Relaxed structures from a DFT study of an Al vacancy near the interface of pseudomorphic Al0.5Ga0.5N on GaN(0001)

They can include metastable forms and reference structures, such as a clean host or a free molecule. Learned potentials proposed many of the starting structures, and made any amorphous part.

A periodic cell (Al39Ga120N160, charge +2, net moment 1 μB), relaxed in HSE06:
319
Lattice="12.7344 0 0 0 11.0283 0 0 0 25.6158" pbc="T T T"
N 6.515 7.151 0.433
N 0.018 1.835 0.72
N 3.189 1.829 0.674
N 6.383 1.815 0.71
N 9.573 1.819 0.68
N 4.794 4.55 0.731
N 7.993 4.53 0.714
N 1.608 4.589 0.679
N 11.165 4.589 0.734
N 0.033 7.345 0.671
N 3.228 7.339 0.69
N 1.614 10.1 0.71
N 4.785 10.087 0.652
N 8.003 10.099 0.696
N 11.165 10.101 0.677
N 9.606 7.348 0.761
Ga 6.406 9.174 1.194
Ga 4.786 0.9 1.331
Ga 7.987 0.902 1.345
Ga 11.158 0.903 1.343
Ga 4.832 6.4 1.279
Ga 0.011 9.184 1.343
Ga 1.604 0.914 1.357
Ga 3.164 3.646 1.368
Ga 6.417 3.63 1.391
Ga 9.591 3.632 1.364
Ga 0.017 3.666 1.361
Ga 1.596 6.406 1.359
Ga 8.071 6.355 1.361
Ga 11.192 6.423 1.373
Ga 3.216 9.211 1.361
Ga 9.584 9.196 1.364
N 4.814 6.422 3.225
N 6.387 9.137 3.186
N 1.612 0.906 3.3
N 4.792 0.897 3.281
N 7.975 0.901 3.293
N 11.161 0.905 3.296
N 0.024 3.665 3.306
N 3.2 3.661 3.301
N 6.388 3.655 3.315
N 9.574 3.655 3.309
N 1.618 6.42 3.292
N 7.985 6.408 3.287
N 11.174 6.419 3.313
N 0.019 9.177 3.292
N 3.202 9.173 3.289
N 9.576 9.178 3.305
Ga 0.016 1.824 3.944
Ga 3.205 1.816 3.946
Ga 6.383 1.81 3.943
Ga 9.569 1.814 3.948
Ga 4.796 4.585 3.928
Ga 3.216 7.335 3.921
Ga 6.395 7.335 3.918
Ga 9.579 7.342 3.942
Ga 1.608 10.097 3.941
Ga 4.811 10.079 3.904
Ga 7.967 10.081 3.906
Ga 11.164 10.1 3.946
Ga 1.609 4.581 3.953
Ga 7.985 4.571 3.953
Ga 11.165 4.579 3.952
Ga 0.025 7.345 3.951
N 0.015 1.828 5.893
N 3.2 1.826 5.891
N 6.379 1.825 5.889
N 9.563 1.823 5.895
N 1.608 4.586 5.895
N 4.79 4.59 5.876
N 7.973 4.583 5.895
N 11.158 4.583 5.899
N 0.019 7.342 5.895
N 3.206 7.337 5.87
N 6.382 7.339 5.866
N 9.566 7.34 5.889
N 1.609 10.098 5.888
N 4.798 10.092 5.861
N 7.964 10.091 5.865
N 11.158 10.098 5.894
Ga 1.606 0.908 6.533
Ga 4.79 0.9 6.524
Ga 7.969 0.9 6.525
Ga 11.156 0.908 6.534
Ga 0.014 3.665 6.538
Ga 3.201 3.666 6.53
Ga 6.378 3.664 6.529
Ga 9.565 3.662 6.536
Ga 1.612 6.425 6.531
Ga 4.793 6.424 6.528
Ga 7.973 6.423 6.528
Ga 11.158 6.423 6.535
Ga 0.016 9.181 6.535
Ga 3.204 9.178 6.518
Ga 6.381 9.176 6.523
Ga 9.56 9.181 6.523
N 1.6 0.913 8.486
N 4.783 0.908 8.478
N 7.965 0.909 8.481
N 11.15 0.914 8.485
N 0.009 3.671 8.49
N 3.194 3.671 8.482
N 6.372 3.67 8.483
N 9.557 3.67 8.486
N 1.604 6.429 8.483
N 4.784 6.427 8.481
N 7.964 6.428 8.48
N 11.15 6.428 8.488
N 0.009 9.185 8.485
N 3.194 9.182 8.476
N 6.374 9.181 8.475
N 9.555 9.185 8.479
Ga 0.006 1.832 9.123
Ga 3.193 1.833 9.117
Ga 6.372 1.83 9.118
Ga 9.557 1.831 9.118
Ga 1.603 4.591 9.122
Ga 4.782 4.59 9.123
Ga 7.965 4.591 9.12
Ga 11.148 4.589 9.123
Ga 0.01 7.347 9.12
Ga 3.192 7.347 9.122
Ga 6.375 7.347 9.121
Ga 9.555 7.347 9.12
Ga 1.601 10.102 9.12
Ga 4.784 10.101 9.118
Ga 7.963 10.101 9.12
Ga 11.149 10.104 9.117
N 3.188 1.841 11.075
N 6.365 1.838 11.079
N 9.553 1.839 11.073
N 12.733 1.836 11.081
N 1.597 4.597 11.079
N 4.774 4.596 11.083
N 7.96 4.597 11.077
N 11.14 4.593 11.081
N 3.184 7.35 11.083
N 9.547 7.35 11.08
N 0.005 7.352 11.077
N 6.369 7.352 11.077
N 1.593 10.106 11.08
N 4.779 10.108 11.076
N 7.955 10.106 11.079
N 11.145 10.11 11.072
Ga 1.594 0.92 11.702
Ga 4.774 0.918 11.713
Ga 7.961 0.92 11.703
Ga 11.139 0.917 11.714
Ga 0.001 3.678 11.704
Ga 3.184 3.676 11.72
Ga 6.368 3.678 11.708
Ga 9.548 3.675 11.714
Ga 1.591 6.434 11.72
Ga 4.778 6.435 11.712
Ga 7.955 6.433 11.72
Ga 11.144 6.434 11.703
Ga 3.186 9.189 11.709
Ga 6.365 9.187 11.72
Ga 9.553 9.191 11.703
Ga 12.732 9.189 11.713
N 1.616 0.943 13.659
N 4.74 0.907 13.683
N 7.984 0.943 13.66
N 11.106 0.907 13.684
N 0.023 3.7 13.662
N 3.152 3.667 13.695
N 6.389 3.702 13.67
N 9.514 3.665 13.684
N 1.558 6.424 13.696
N 7.919 6.423 13.694
N 4.8 6.456 13.675
N 11.166 6.456 13.66
N 3.208 9.209 13.671
N 6.332 9.174 13.694
N 9.576 9.213 13.659
N 12.697 9.179 13.684
Al 3.176 1.841 14.256
Ga 6.364 1.844 14.27
Al 9.544 1.846 14.26
Ga 12.729 1.846 14.271
Al 1.581 4.6 14.259
Ga 4.773 4.606 14.289
Al 7.954 4.601 14.261
Ga 11.137 4.604 14.274
Ga 3.183 7.357 14.288
Al 6.357 7.356 14.278
Ga 9.548 7.361 14.271
Al 12.722 7.359 14.259
Ga 1.583 10.118 14.268
Al 4.769 10.116 14.258
Ga 7.96 10.118 14.27
Al 11.134 10.116 14.26
N 3.139 1.828 16.157
N 9.51 1.834 16.162
N 0.015 1.866 16.235
N 6.387 1.866 16.234
N 1.543 4.585 16.162
N 7.919 4.587 16.163
N 11.157 4.625 16.241
N 6.316 7.34 16.196
N 12.682 7.345 16.163
N 9.567 7.38 16.235
N 1.603 10.138 16.232
N 4.732 10.106 16.157
N 7.983 10.138 16.233
N 11.097 10.1 16.162
N 4.794 4.63 16.276
N 3.205 7.374 16.273
Al 1.58 0.934 16.786
Ga 4.757 0.93 16.79
Al 7.958 0.934 16.788
Ga 11.121 0.924 16.795
Ga 3.151 3.674 16.782
Al 6.376 3.684 16.79
Ga 9.531 3.682 16.803
Al 12.719 3.688 16.792
Ga 1.552 6.434 16.783
Al 4.77 6.449 16.838
Ga 7.951 6.435 16.792
Al 11.127 6.448 16.799
Al 3.173 9.219 16.777
Ga 6.352 9.213 16.784
Al 9.546 9.201 16.797
Ga 12.709 9.197 16.795
N 1.604 0.957 18.688
N 7.987 0.958 18.686
N 0.011 3.712 18.694
N 6.408 3.701 18.698
N 11.144 6.468 18.706
N 3.192 9.248 18.677
N 6.327 9.212 18.744
N 9.572 9.213 18.699
N 4.73 0.924 18.754
N 11.094 0.915 18.762
N 3.121 3.662 18.754
N 9.499 3.681 18.775
N 1.514 6.425 18.757
N 7.922 6.429 18.76
N 4.79 6.471 18.84
N 12.683 9.185 18.764
Al 3.156 1.837 19.318
Ga 6.372 1.838 19.323
Al 9.534 1.855 19.325
Ga 12.719 1.859 19.321
Ga 4.769 4.523 19.264
Al 1.557 4.601 19.318
Al 7.947 4.62 19.348
Ga 11.131 4.615 19.332
Ga 3.087 7.421 19.254
Al 6.42 7.421 19.29
Al 12.685 7.368 19.327
Ga 1.566 10.143 19.317
Al 4.757 10.133 19.313
Ga 7.967 10.141 19.326
Al 11.117 10.122 19.326
Ga 9.536 7.37 19.354
N 3.131 1.842 21.216
N 9.505 1.849 21.22
N 1.541 4.594 21.222
Al 4.753 6.461 21.204
N 12.659 7.346 21.231
N 6.327 7.389 21.205
N 4.707 10.114 21.195
N 11.088 10.102 21.224
N 0.013 1.878 21.288
N 6.385 1.871 21.289
N 4.791 4.617 21.283
N 7.899 4.626 21.267
N 11.155 4.634 21.302
N 3.165 7.396 21.27
N 9.514 7.37 21.348
N 1.598 10.146 21.285
N 7.99 10.153 21.272
Al 1.575 0.945 21.841
Ga 3.15 3.685 21.835
Al 6.368 3.684 21.848
Ga 1.54 6.441 21.828
Al 3.173 9.228 21.824
Ga 4.75 0.927 21.85
Al 7.962 0.937 21.854
Ga 11.116 0.931 21.851
Ga 9.529 3.691 21.864
Al 12.717 3.695 21.858
Al 11.1 6.45 21.874
Ga 7.854 6.473 21.935
Ga 6.338 9.248 21.909
Al 9.531 9.214 21.866
Ga 12.7 9.206 21.85
N 1.606 0.971 23.742
N 8.032 0.988 23.744
N 6.417 3.676 23.749
N 3.198 9.247 23.728
N 11.112 0.917 23.814
N 4.7 0.956 23.811
N 0.034 3.725 23.758
N 3.149 3.696 23.809
N 9.516 3.687 23.827
N 1.527 6.432 23.803
N 11.113 6.47 23.775
N 9.585 9.225 23.761
N 12.691 9.183 23.817
N 6.327 9.421 23.761
N 7.776 6.439 24.049
Ga 7.947 10.132 24.349
Al 3.15 1.831 24.397
Ga 6.391 1.767 24.374
Al 9.562 1.853 24.399
Ga 12.722 1.866 24.388
Al 1.575 4.609 24.409
Ga 11.141 4.614 24.404
Al 12.658 7.371 24.397
Al 4.793 10.14 24.365
Al 11.128 10.128 24.396
Ga 1.551 10.173 24.381
Ga 4.819 4.288 24.493
Al 7.954 4.532 24.459
Ga 9.524 7.419 24.453
Ga 2.875 7.569 24.477
N 6.511 6.738 24.685

A periodic cell (Al39Ga120N160, charge +2, net moment 1 μB), relaxed in HSE06:
319
Lattice="12.7344 0 0 0 11.0283 0 0 0 25.6158" pbc="T T T"
N 6.574 6.913 0.261
N 0.016 1.837 0.716
N 3.173 1.841 0.668
N 6.379 1.823 0.713
N 9.586 1.823 0.672
N 8.009 4.515 0.699
N 1.603 4.597 0.666
N 4.788 4.562 0.694
N 11.169 4.595 0.727
N 0.036 7.353 0.669
N 3.226 7.354 0.671
N 1.61 10.105 0.711
N 4.766 10.119 0.663
N 8.002 10.114 0.712
N 11.161 10.104 0.677
N 9.63 7.364 0.755
Ga 11.167 0.904 1.341
Ga 4.754 0.956 1.333
Ga 8.004 0.954 1.346
Ga 3.162 3.661 1.34
Ga 8.144 6.33 1.347
Ga 1.603 6.42 1.331
Ga 4.765 6.388 1.263
Ga 0.013 9.187 1.336
Ga 3.195 9.2 1.344
Ga 1.598 0.915 1.35
Ga 6.397 3.649 1.36
Ga 9.61 3.631 1.359
Ga 0.024 3.669 1.351
Ga 11.217 6.426 1.369
Ga 9.592 9.204 1.374
Ga 6.377 9.497 1.389
N 4.827 6.444 3.204
N 1.611 0.918 3.297
N 4.788 0.917 3.283
N 7.978 0.92 3.294
N 11.161 0.915 3.295
N 0.025 3.675 3.299
N 3.203 3.679 3.283
N 6.387 3.672 3.295
N 9.577 3.668 3.303
N 1.623 6.432 3.277
N 7.986 6.427 3.261
N 11.176 6.429 3.31
N 0.018 9.186 3.289
N 3.203 9.187 3.284
N 6.385 9.191 3.261
N 9.574 9.192 3.312
Ga 0.018 1.836 3.941
Ga 3.196 1.84 3.943
Ga 6.381 1.832 3.941
Ga 1.611 4.596 3.941
Ga 4.797 4.598 3.916
Ga 7.983 4.582 3.942
Ga 11.17 4.59 3.95
Ga 3.215 7.35 3.913
Ga 6.398 7.345 3.912
Ga 0.032 7.355 3.946
Ga 9.585 7.353 3.943
Ga 1.605 10.108 3.937
Ga 4.772 10.115 3.946
Ga 11.171 10.111 3.95
Ga 9.576 1.832 3.952
Ga 7.997 10.117 3.951
N 0.014 1.838 5.89
N 3.199 1.84 5.887
N 6.379 1.838 5.886
N 9.564 1.836 5.896
N 1.608 4.597 5.886
N 4.791 4.604 5.864
N 7.974 4.597 5.883
N 11.159 4.594 5.895
N 3.208 7.349 5.863
N 0.021 7.353 5.89
N 6.385 7.354 5.856
N 9.566 7.35 5.886
N 1.609 10.108 5.885
N 4.791 10.108 5.882
N 7.97 10.109 5.887
N 11.159 10.109 5.895
Ga 1.605 0.919 6.533
Ga 4.788 0.921 6.533
Ga 7.97 0.921 6.538
Ga 11.158 0.919 6.538
Ga 0.016 3.675 6.536
Ga 3.2 3.681 6.526
Ga 6.378 3.679 6.526
Ga 9.566 3.676 6.535
Ga 1.613 6.434 6.527
Ga 4.793 6.435 6.524
Ga 7.974 6.434 6.528
Ga 11.161 6.432 6.534
Ga 0.017 9.19 6.535
Ga 3.196 9.186 6.527
Ga 6.381 9.188 6.529
Ga 9.567 9.189 6.535
N 1.6 0.92 8.484
N 4.783 0.919 8.48
N 7.964 0.92 8.486
N 11.15 0.921 8.486
N 0.009 3.678 8.486
N 3.194 3.679 8.476
N 6.373 3.678 8.477
N 9.557 3.678 8.483
N 1.604 6.436 8.477
N 4.785 6.436 8.475
N 7.965 6.436 8.475
N 11.15 6.435 8.485
N 0.009 9.192 8.483
N 3.192 9.189 8.478
N 6.374 9.189 8.475
N 9.557 9.191 8.484
Ga 0.006 1.839 9.126
Ga 3.192 1.842 9.12
Ga 6.372 1.84 9.124
Ga 9.558 1.84 9.123
Ga 1.602 4.598 9.12
Ga 4.782 4.597 9.122
Ga 7.965 4.598 9.12
Ga 11.149 4.596 9.125
Ga 0.01 7.354 9.121
Ga 3.192 7.352 9.123
Ga 6.375 7.354 9.122
Ga 9.556 7.352 9.124
Ga 1.599 10.109 9.124
Ga 4.783 10.11 9.12
Ga 7.963 10.109 9.124
Ga 11.151 10.111 9.123
N 3.187 1.843 11.073
N 6.365 1.841 11.079
N 9.552 1.842 11.075
N 12.732 1.839 11.081
N 1.595 4.599 11.075
N 4.774 4.598 11.078
N 7.96 4.6 11.073
N 11.14 4.596 11.08
N 0.003 7.355 11.074
N 3.183 7.353 11.079
N 6.369 7.356 11.074
N 9.547 7.352 11.079
N 1.591 10.109 11.079
N 4.778 10.112 11.073
N 7.955 10.11 11.079
N 11.144 10.112 11.075
Ga 1.593 0.923 11.706
Ga 4.773 0.921 11.717
Ga 7.96 0.923 11.708
Ga 11.139 0.92 11.719
Ga 0.001 3.68 11.707
Ga 3.182 3.678 11.719
Ga 6.368 3.681 11.709
Ga 9.547 3.678 11.719
Ga 1.589 6.435 11.72
Ga 4.777 6.437 11.711
Ga 7.955 6.434 11.721
Ga 11.143 6.437 11.708
Ga 3.185 9.193 11.709
Ga 6.364 9.191 11.721
Ga 9.551 9.193 11.708
Ga 12.731 9.191 11.718
N 1.615 0.941 13.661
N 4.739 0.905 13.684
N 7.983 0.941 13.663
N 11.104 0.905 13.687
N 0.022 3.698 13.663
N 3.148 3.664 13.689
N 6.39 3.699 13.666
N 9.512 3.664 13.687
N 1.555 6.42 13.689
N 7.92 6.42 13.689
N 4.799 6.454 13.667
N 11.164 6.455 13.663
N 3.208 9.21 13.664
N 6.331 9.175 13.689
N 9.574 9.211 13.662
N 12.696 9.176 13.686
Al 3.175 1.84 14.261
Ga 6.363 1.843 14.276
Al 9.542 1.843 14.265
Ga 12.728 1.843 14.275
Al 1.581 4.598 14.263
Ga 4.771 4.601 14.282
Al 7.951 4.599 14.267
Ga 11.136 4.601 14.279
Ga 3.179 7.356 14.28
Al 6.358 7.355 14.27
Ga 9.545 7.358 14.278
Al 12.722 7.356 14.264
Ga 1.585 10.115 14.273
Al 4.768 10.113 14.263
Ga 7.955 10.115 14.277
Al 11.132 10.112 14.265
N 3.138 1.823 16.161
N 9.506 1.827 16.166
N 0.014 1.859 16.237
N 6.385 1.862 16.239
N 1.544 4.58 16.164
N 7.914 4.584 16.169
N 11.155 4.619 16.243
N 6.32 7.337 16.175
N 12.683 7.338 16.165
N 3.199 7.371 16.25
N 9.562 7.373 16.242
N 1.605 10.131 16.235
N 4.731 10.097 16.162
N 7.977 10.131 16.24
N 11.095 10.094 16.165
N 4.793 4.618 16.254
Al 1.581 0.927 16.79
Ga 4.755 0.921 16.795
Al 7.953 0.927 16.796
Ga 11.119 0.918 16.799
Ga 3.157 3.672 16.79
Al 6.365 3.682 16.798
Ga 9.527 3.677 16.806
Al 12.721 3.682 16.793
Ga 1.56 6.431 16.79
Al 4.768 6.443 16.806
Ga 7.938 6.433 16.805
Al 11.127 6.442 16.801
Al 3.173 9.204 16.786
Ga 6.347 9.195 16.798
Al 9.542 9.195 16.801
Ga 12.709 9.191 16.798
N 1.606 0.944 18.69
N 7.978 0.946 18.694
N 0.011 3.701 18.693
N 6.392 3.701 18.707
N 4.788 6.46 18.735
N 11.144 6.461 18.707
N 3.196 9.222 18.687
N 9.567 9.206 18.704
N 4.729 0.91 18.759
N 11.091 0.905 18.765
N 3.13 3.66 18.762
N 9.495 3.67 18.777
N 1.528 6.419 18.762
N 7.904 6.423 18.779
N 6.32 9.183 18.763
N 12.682 9.177 18.764
Al 3.159 1.832 19.317
Ga 6.362 1.839 19.326
Al 9.528 1.841 19.325
Ga 12.722 1.846 19.319
Al 1.56 4.594 19.315
Ga 4.763 4.578 19.288
Al 7.937 4.607 19.344
Ga 11.131 4.606 19.327
Ga 3.14 7.379 19.279
Al 6.358 7.377 19.319
Ga 9.529 7.362 19.347
Al 12.695 7.358 19.323
Ga 1.575 10.123 19.318
Al 4.753 10.117 19.319
Ga 7.954 10.124 19.33
Al 11.116 10.111 19.326
N 3.127 1.822 21.214
N 9.501 1.832 21.222
N 1.531 4.579 21.215
N 12.659 7.337 21.225
N 6.294 7.353 21.249
N 4.708 10.1 21.203
N 11.085 10.089 21.226
N 0.011 1.86 21.288
N 6.38 1.863 21.297
N 4.78 4.609 21.301
N 7.899 4.606 21.265
N 11.153 4.622 21.298
N 3.166 7.379 21.285
N 9.519 7.362 21.346
N 1.598 10.129 21.288
N 7.983 10.139 21.283
Al 4.731 6.441 21.583
Al 1.574 0.924 21.844
Ga 11.116 0.917 21.846
Ga 3.132 3.661 21.832
Ga 9.531 3.676 21.849
Ga 1.531 6.423 21.831
Al 3.171 9.214 21.836
Ga 12.701 9.192 21.849
Ga 4.744 0.914 21.85
Al 7.954 0.928 21.858
Al 6.359 3.675 21.854
Al 12.714 3.679 21.851
Al 11.109 6.439 21.865
Ga 7.871 6.453 21.898
Ga 6.334 9.232 21.914
Al 9.529 9.205 21.866
N 1.609 0.934 23.746
N 3.215 9.202 23.74
N 4.699 0.936 23.815
N 11.11 0.902 23.811
N 8.013 0.987 23.756
N 0.022 3.699 23.752
N 3.111 3.651 23.798
N 6.384 3.706 23.759
N 9.524 3.668 23.817
N 1.517 6.409 23.797
N 11.14 6.459 23.769
N 9.578 9.22 23.77
N 12.69 9.172 23.816
N 6.327 9.379 23.775
N 7.837 6.421 24.008
Ga 7.932 10.127 24.347
Al 3.147 1.824 24.384
Ga 6.361 1.798 24.368
Al 9.564 1.837 24.386
Ga 12.73 1.842 24.378
Ga 4.741 4.47 24.391
Al 7.964 4.482 24.441
Al 1.564 4.594 24.387
Ga 11.149 4.603 24.393
Ga 3.079 7.394 24.364
Ga 9.588 7.414 24.446
Al 12.701 7.362 24.389
Ga 1.578 10.118 24.374
Al 4.79 10.12 24.356
Al 11.136 10.12 24.392
N 6.622 6.754 24.627

A periodic cell (Al39Ga120N160, charge +1), relaxed in HSE06:
319
Lattice="12.7344 0 0 0 11.0283 0 0 0 25.6158" pbc="T T T"
N 0.001 1.84 0.723
N 3.175 1.837 0.68
N 6.368 1.837 0.725
N 9.553 1.835 0.68
N 1.589 4.597 0.679
N 4.776 4.585 0.732
N 7.957 4.579 0.688
N 11.145 4.598 0.723
N 3.176 7.359 0.732
N 9.562 7.359 0.729
N 12.732 7.354 0.679
N 1.592 10.11 0.725
N 4.76 10.115 0.688
N 7.97 10.117 0.729
N 11.139 10.107 0.68
N 6.369 7.354 0.967
Ga 4.762 0.931 1.348
Ga 11.142 0.914 1.342
Ga 3.164 3.666 1.346
Ga 9.56 3.663 1.347
Ga 1.574 6.427 1.346
Ga 12.728 9.188 1.343
Ga 1.59 0.921 1.355
Ga 7.969 0.934 1.36
Ga 0.004 3.677 1.352
Ga 6.371 3.672 1.37
Ga 4.725 6.404 1.371
Ga 8.012 6.396 1.356
Ga 11.16 6.433 1.359
Ga 3.179 9.197 1.371
Ga 9.562 9.197 1.369
Ga 6.361 9.255 1.357
N 1.592 0.92 3.306
N 4.771 0.92 3.3
N 7.961 0.922 3.308
N 11.14 0.917 3.298
N 0.001 3.678 3.304
N 3.179 3.674 3.299
N 6.368 3.676 3.313
N 9.55 3.674 3.3
N 1.588 6.432 3.3
N 4.768 6.429 3.318
N 7.966 6.426 3.309
N 11.145 6.434 3.307
N 3.183 9.192 3.314
N 6.364 9.201 3.309
N 9.552 9.191 3.313
N 12.731 9.189 3.299
Ga 3.179 1.839 3.947
Ga 6.365 1.835 3.947
Ga 9.554 1.838 3.947
Ga 12.732 1.839 3.94
Ga 1.589 4.595 3.946
Ga 11.143 4.594 3.942
Ga 0 7.354 3.947
Ga 6.368 7.353 3.94
Ga 9.557 7.354 3.95
Ga 1.586 10.111 3.944
Ga 11.146 10.112 3.947
Ga 4.771 4.587 3.95
Ga 7.962 4.587 3.953
Ga 3.174 7.354 3.95
Ga 4.769 10.115 3.953
Ga 7.963 10.114 3.95
N 3.182 1.838 5.898
N 6.366 1.837 5.898
N 9.55 1.838 5.898
N 12.733 1.838 5.894
N 1.591 4.595 5.897
N 4.774 4.594 5.899
N 7.958 4.594 5.901
N 11.141 4.595 5.895
N -0.001 7.353 5.898
N 3.181 7.352 5.9
N 6.367 7.352 5.892
N 9.55 7.352 5.899
N 1.59 10.109 5.897
N 4.774 10.11 5.901
N 7.959 10.11 5.899
N 11.142 10.11 5.898
Ga 1.589 0.919 6.535
Ga 4.774 0.92 6.538
Ga 7.958 0.92 6.538
Ga 11.143 0.919 6.535
Ga 3.181 3.676 6.537
Ga 6.366 3.675 6.538
Ga 9.552 3.676 6.537
Ga 12.733 3.675 6.534
Ga 1.59 6.433 6.537
Ga 4.774 6.433 6.535
Ga 7.958 6.433 6.535
Ga 11.142 6.432 6.537
Ga -0.001 9.19 6.536
Ga 3.18 9.191 6.538
Ga 6.366 9.19 6.535
Ga 9.551 9.191 6.537
N 1.59 0.919 8.49
N 4.774 0.919 8.489
N 7.957 0.919 8.492
N 11.141 0.919 8.488
N 3.182 3.676 8.489
N 6.365 3.676 8.492
N 9.55 3.676 8.488
N 12.732 3.676 8.489
N 1.59 6.433 8.489
N 4.774 6.433 8.489
N 7.957 6.433 8.487
N 11.141 6.433 8.491
N 3.182 9.19 8.491
N 6.366 9.19 8.487
N 9.549 9.19 8.491
N 12.733 9.19 8.489
Ga 3.183 1.839 9.124
Ga 6.365 1.837 9.127
Ga 9.551 1.838 9.123
Ga 12.732 1.837 9.125
Ga 1.591 4.595 9.123
Ga 4.773 4.595 9.126
Ga 7.959 4.596 9.123
Ga 11.14 4.594 9.126
Ga 0 7.353 9.124
Ga 3.181 7.351 9.126
Ga 6.367 7.353 9.123
Ga 9.548 7.351 9.126
Ga 1.589 10.109 9.126
Ga 4.775 10.109 9.123
Ga 7.956 10.108 9.126
Ga 11.142 10.11 9.123
N 3.184 1.839 11.078
N 6.363 1.837 11.084
N 9.551 1.839 11.078
N 12.73 1.836 11.082
N 1.592 4.596 11.078
N 4.771 4.594 11.083
N 7.96 4.596 11.078
N 11.138 4.593 11.083
N 0.001 7.353 11.078
N 3.18 7.35 11.083
N 6.368 7.353 11.078
N 9.546 7.35 11.083
N 1.588 10.107 11.083
N 4.776 10.11 11.078
N 7.955 10.107 11.083
N 11.143 10.11 11.077
Ga 1.592 0.92 11.708
Ga 4.771 0.917 11.719
Ga 7.959 0.919 11.708
Ga 11.139 0.918 11.719
Ga 0 3.677 11.708
Ga 3.18 3.675 11.719
Ga 6.367 3.677 11.709
Ga 9.547 3.675 11.719
Ga 1.588 6.431 11.719
Ga 4.776 6.434 11.709
Ga 7.955 6.432 11.72
Ga 11.143 6.434 11.708
Ga 3.184 9.191 11.709
Ga 6.363 9.188 11.72
Ga 9.551 9.191 11.709
Ga 12.73 9.189 11.719
N 1.621 0.937 13.661
N 4.743 0.901 13.686
N 7.988 0.936 13.662
N 11.111 0.902 13.685
N 0.029 3.693 13.661
N 3.152 3.659 13.686
N 6.396 3.694 13.664
N 9.519 3.659 13.686
N 1.56 6.416 13.686
N 7.927 6.416 13.687
N 4.805 6.451 13.664
N 11.171 6.451 13.662
N 3.213 9.208 13.663
N 6.336 9.172 13.687
N 9.58 9.208 13.663
N 12.703 9.173 13.685
Ga 0.001 1.84 14.276
Al 3.18 1.837 14.263
Ga 6.368 1.839 14.275
Al 9.549 1.837 14.263
Al 1.589 4.594 14.262
Ga 4.776 4.597 14.277
Al 7.957 4.594 14.264
Ga 11.144 4.596 14.276
Ga 3.185 7.353 14.277
Al 6.365 7.351 14.265
Ga 9.552 7.353 14.276
Al 12.732 7.352 14.262
Ga 1.592 10.111 14.275
Al 4.773 10.108 14.264
Ga 7.96 10.111 14.277
Al 11.141 10.109 14.263
N 3.149 1.819 16.16
N 9.518 1.819 16.16
N 0.027 1.855 16.236
N 6.395 1.854 16.234
N 1.557 4.576 16.16
N 4.802 4.612 16.239
N 7.926 4.577 16.163
N 11.171 4.611 16.235
N 6.334 7.333 16.166
N 12.701 7.334 16.16
N 3.211 7.368 16.238
N 9.578 7.368 16.238
N 1.618 10.127 16.234
N 4.743 10.091 16.162
N 7.986 10.126 16.238
N 11.11 10.091 16.16
Al 1.594 0.922 16.794
Ga 4.765 0.916 16.796
Al 7.963 0.924 16.792
Ga 11.133 0.914 16.798
Al 0.004 3.679 16.795
Ga 3.17 3.67 16.795
Al 6.372 3.677 16.79
Ga 9.543 3.67 16.797
Ga 1.579 6.427 16.795
Al 4.779 6.436 16.797
Ga 7.95 6.427 16.798
Al 11.148 6.435 16.793
Al 3.185 9.195 16.79
Ga 6.357 9.186 16.798
Al 9.557 9.194 16.791
Ga 12.724 9.185 16.797
N 1.623 0.939 18.692
N 7.993 0.941 18.69
N 0.033 3.696 18.693
N 6.401 3.691 18.686
N 4.809 6.453 18.701
N 11.178 6.451 18.689
N 3.213 9.213 18.686
N 9.588 9.212 18.687
N 4.742 0.904 18.759
N 11.111 0.901 18.761
N 3.147 3.656 18.758
N 9.521 3.656 18.759
N 1.556 6.413 18.757
N 7.927 6.415 18.768
N 6.335 9.172 18.768
N 12.702 9.172 18.76
Ga 0.007 1.844 19.325
Al 3.174 1.834 19.322
Ga 6.374 1.84 19.323
Al 9.547 1.835 19.322
Al 1.584 4.592 19.323
Ga 4.781 4.588 19.308
Al 7.954 4.583 19.314
Ga 11.151 4.599 19.324
Al 6.363 7.35 19.316
Ga 3.18 7.362 19.308
Ga 9.566 7.361 19.313
Al 12.728 7.35 19.322
Ga 1.596 10.116 19.323
Al 4.762 10.111 19.314
Ga 7.974 10.119 19.313
Al 11.139 10.108 19.323
N 3.144 1.818 21.219
N 9.518 1.816 21.219
N 1.556 4.578 21.221
N 7.922 4.564 21.21
N 6.334 7.333 21.242
N 12.699 7.334 21.218
N 4.73 10.092 21.209
N 11.109 10.09 21.221
N 0.029 1.858 21.291
N 6.396 1.851 21.293
N 4.806 4.601 21.273
N 11.171 4.614 21.291
N 3.205 7.377 21.273
N 9.587 7.376 21.278
N 1.619 10.128 21.291
N 7.997 10.129 21.279
Ga 4.759 0.916 21.848
Ga 3.169 3.668 21.849
Al 6.371 3.674 21.85
Ga 9.544 3.666 21.849
Ga 1.578 6.429 21.849
Al 4.766 6.428 21.784
Ga 7.958 6.423 21.8
Al 3.183 9.196 21.849
Ga 6.357 9.194 21.8
Al 9.56 9.195 21.848
Al 1.592 0.923 21.855
Al 7.967 0.924 21.851
Ga 11.135 0.914 21.852
Al 0.004 3.68 21.857
Al 11.15 6.437 21.851
Ga 12.724 9.185 21.851
N 4.552 6.305 23.666
N 8.195 6.254 23.728
N 6.33 9.487 23.728
N 1.62 0.938 23.755
N 4.724 0.924 23.816
N 11.116 0.895 23.817
N 8.005 0.958 23.754
N 3.135 3.648 23.814
N 9.537 3.636 23.815
N 0.036 3.697 23.756
N 6.401 3.688 23.757
N 1.543 6.415 23.814
N 11.195 6.452 23.752
N 3.209 9.215 23.756
N 9.594 9.215 23.755
N 12.7 9.169 23.817
Ga 0.004 1.845 24.386
Al 3.158 1.841 24.397
Ga 6.37 1.827 24.388
Al 9.568 1.829 24.397
Ga 4.776 4.53 24.412
Al 7.969 4.505 24.422
Al 1.583 4.596 24.394
Ga 11.155 4.597 24.386
Ga 3.131 7.389 24.413
Ga 9.618 7.387 24.41
Al 12.732 7.355 24.397
Ga 1.579 10.12 24.389
Ga 8.024 10.149 24.41
Al 11.152 10.113 24.396
Al 4.699 10.16 24.422
